Computed values

ωB97M-V//ωB97X-D3(BJ) gives IrH(CO)3 + SiH2Cl2 → IrH(SiH2Cl)Cl(CO)3 (gas phase, oxidative addition) a κ_Eckart (highest TS, 100 °C) of 1, a κ_Eckart (highest TS, 200 °C) of 1, a κ_Eckart (highest TS, 300 °C) of 1 and a κ_Eckart (highest TS, 400 °C) of 1.
ωB97M-V//ωB97X-D3(BJ) gives the gas-phase conversion of SiHCl3 to SiHCl2OCH2CH3 via protonolysis by CH3CH2OH with release of HCl a κ_Eckart (highest TS, 100 °C) of 1, a κ_Eckart (highest TS, 200 °C) of 1, a κ_Eckart (highest TS, 300 °C) of 1 and a κ_Eckart (highest TS, 400 °C) of 1.
ωB97M-V//ωB97X-D3(BJ) gives the bimolecular gas-phase abstraction step H + W(CH3)6 → W(CH2)(CH3)5 + H2 a κ_Eckart (highest TS, 100 °C) of 3.8, a κ_Eckart (highest TS, 200 °C) of 2.3, a κ_Eckart (highest TS, 300 °C) of 1.8 and a κ_Eckart (highest TS, 400 °C) of 1.5.
ωB97M-V//ωB97X-D3(BJ) predicts that the gas-phase ligand exchange MoO2(acac)2 + Al(CH3)2Cl → MoO2(acac)Cl + Al(acac)(CH3)2 (acac: acetylacetonate) has a κ_Eckart (highest TS, 100 °C) of 1, a κ_Eckart (highest TS, 200 °C) of 1, a κ_Eckart (highest TS, 300 °C) of 1 and a κ_Eckart (highest TS, 400 °C) of 1.
ωB97M-V//ωB97X-D3(BJ) gives the gas-phase conversion of SiBr2(OCH3)2 to SiBr(OCH3)3 via protonolysis by CH3OH with release of HBr a κ_Eckart (highest TS, 100 °C) of 1, a κ_Eckart (highest TS, 200 °C) of 1, a κ_Eckart (highest TS, 300 °C) of 1 and a κ_Eckart (highest TS, 400 °C) of 1.
ωB97M-V//ωB97X-D3(BJ) gives the gas-phase ligand exchange RuCl4 + GeH4 → RuHCl3 + GeH3Cl (remark: spin-contaminated) a κ_Eckart (highest TS, 100 °C) of 1, a κ_Eckart (highest TS, 200 °C) of 1, a κ_Eckart (highest TS, 300 °C) of 1 and a κ_Eckart (highest TS, 400 °C) of 1.
ωB97M-V//ωB97X-D3(BJ) predicts that the gas-phase protolysis W((CH3)3CN)2(N(CH3)2)2 + N2H4 → W((CH3)3CN)2(N(CH3)2)(NH2NH) + HN(CH3)2 has a κ_Eckart (highest TS, 100 °C) of 3.2, a κ_Eckart (highest TS, 200 °C) of 2.1, a κ_Eckart (highest TS, 300 °C) of 1.6 and a κ_Eckart (highest TS, 400 °C) of 1.4.
ωB97M-V//ωB97X-D3(BJ) predicts that the gas-phase conversion of WCl5 to WBrCl4 via protonolysis by HBr with release of HCl has a κ_Eckart (highest TS, 100 °C) of 1.3, a κ_Eckart (highest TS, 200 °C) of 1.2, a κ_Eckart (highest TS, 300 °C) of 1.1 and a κ_Eckart (highest TS, 400 °C) of 1.1.